Formula	Space group	Functional	Result
FeSbSe	P21/c	HSE06 hybrid DFT	theoretical smallest valence-to-conduction band separation at the same k-point 1.43 eV; theoretical E_gap with SO coupling 1.15 eV
Sr4In6O13	Iba2, #45	HSE06 hybrid DFT	theoretical smallest valence-to-conduction band separation at the same k-point 1.85 eV; density 6.06 g/cm3; energy relative to competing phases 78 meV per atom